DFT results

compound, case, method, remark, work function of the bare surface [eV]
pristine Ir(111), "ordered monolayer of the carboxylic acid C13H26O2 (R-COOH → RCOO* + ½ H2, R = dodecyl), 3.93 molecules per square nanometre, with 1 in the computational cell", BEEF-vdW on rev-vdW-DF2 geometries, not checked against measurements, 5.71